crystal & space group & system & method & remark & substitution energy [eV] \\
\hline
V6IrNi & Pm-3 & Fe substituting for Ir, 1 in 4 & OFR2 & doubtful: it includes the strain energy of another functional's geometry & 1.30 \\
Ga3Al3As2Sb4 & Pmm2 & Si substituting for As, 1 in 8 & r2SCAN & doubtful & 1.48 \\
monoclinic InGa₅P₅As & Cm & Sn substitutional on P (site 5 of 5), 1 out of 15 & LDA & doubtful: it includes the strain energy of another functional's geometry & 1.51 \\
tetragonal NiAl & I4₁/amd & Ga substitutional on Al, 1 out of 18 & r2SCAN & - & 0.47 \\
monoclinic Mg₅La₂Y & C2/m & Hf substitutional on Y, 1 out of 4 & SevenNet-0 (machine-learned potential) & - & 1.15 \\
L10 AuCu & P4/mmm & Ag substitutional on Au, 1 out of 16 & PBEsol & - & 0.23 \\
tetragonal ordered Mg₀.₄Cd₀.₆Se & I4̄m2 & Bi substitutional on Se (site 1 of 3), 1 out of 25 & LDA & doubtful: it includes the strain energy of another functional's geometry & 2.70 \\
BaPtGa3 & C2/c & Cd substituting for Ga (5-fold site), 1 in 18 & MACE-MPA-0 (machine-learned potential) & - & 0.53 \\
orthorhombic TaIr & Pmma & Mg substitutional on Ir (site 1 of 2), 1 out of 12 & HSE06 & - & 2.51 \\
monoclinic wolframite ScNbO₄ & - & La substitutional on Sc, 1 out of 4 & r2SCAN+D3(BJ) & - & 0.61 \\
hexagonal WSi₂ & P6₂22 & Pd substitutional on Si, 1 out of 18 & LDA & doubtful: it includes the strain energy of another functional's geometry & 0.33 \\
tetragonal Cu₃AsS₄ & I4̄2m & Ni substitutional on As, 1 out of 5 & LDA & doubtful: it includes the strain energy of another functional's geometry & -0.35 \\